DFT results

## InGa2Al3As6 [P3m1]
r²SCAN results
remark: without LO-TO splitting
ω_max(Γ): 381 cm^-1

## moganite (silicon dioxide) [C2/c, #15]
LDA results
remark: doubtful: it includes the strain energy of another functional's geometry
formation energy: -3.1 eV/atom
observed: SiO2 (α-quartz): formation enthalpy -910.7 kJ/mol (298 K, assessed for consistency with phase equilibria)

## Al4CS2O2 [Cmc21]
HSE results
formation energy: -1.5 eV/atom

## Ag3Bi [Pmmn]
optB88-vdW results
D(E) averaged from about 0.2 eV below to about 0.2 eV above EF: 0.340 states/eV per atom

## rutile (titania)
GFN1-xTB (tight binding) results
wavenumber of the lowest-lying optical phonon at the Brillouin zone centre (negative if imaginary): -174.8 cm^-1

## CoPtGe [F-43m, #216], on the lattice of RhPtGe
GGA-PBEsol results
wavenumber of the lowest-lying optical phonon at the Brillouin zone centre (negative if imaginary): 167.3 cm^-1

## NiAl7 [C2/m, #12]
TM results
D(E) averaged from about 0.2 eV below to about 0.2 eV above EF: 0.378 states/eV per atom

## Ba2AuP [Fm-3m], +1.5% biaxial strain in the (111) plane
GGA-PBEsol results
wavenumber of the lowest-lying optical phonon at the Brillouin zone centre (negative if imaginary): 58.14 cm^-1

## Ge3SeTe2 [P3m1, #156], +2.4% biaxial strain in the (0001) plane
PET-OMat-S (machine-learned potential) results
volume: 27 Å^3/atom

## InAlSe2 [C2/c, #15]
PET-MAD-S 1.6 (machine-learned potential) results
compression modulus: 21 GPa

## PS2 [C2/m]
rVV10 results
remark: without LO-TO splitting
ω_max(Γ): 484 cm^-1

## Sn2GeSe3 [P3m1, #156], +1.6% biaxial strain in the (11-20) plane, other dimensions held
GGA-PBEsol results
average nearest-neighbor distance: 2.830 Å
distance from germanium to the closest atom in its first coordination shell: 2.738 Å
maximum first-shell Ge–neighbour separation r_max: 3.015 Å